{"formula": "gas-phase reaction Cu(acac)(PEt3) → Cu(acac) + PEt3", "case": "acac: acetylacetonato", "xc": "PBE0-D3(BJ)", "length of the Cu-P bond to the dissociating ligand before dissociation [Å]": 2.126, "Wiberg-Mayer bond order to the leaving group (total)": 0.55, "relaxed bond force constant k_relaxed for the bond that dissociates [N/m]": 174, "Σq_Bader over the atoms of the leaving ligand, reactant state [e]": 0.23, "D_e (frozen fragment geometries) [kJ mol⁻¹]": 220}
{"formula": "gas-phase reaction Cu(hfac)2(PH3) → Cu(hfac)2 + PH3", "case": "hfac: hexafluoroacetylacetonato", "xc": "PBE0-D3(BJ)", "length of the Cu-P bond to the dissociating ligand before dissociation [Å]": 2.787, "Wiberg-Mayer bond order to the leaving group (total)": 0.12, "relaxed bond force constant k_relaxed for the bond that dissociates [N/m]": 13, "Σq_Bader over the atoms of the leaving ligand, reactant state [e]": 0.09, "D_e (frozen fragment geometries) [kJ mol⁻¹]": 40}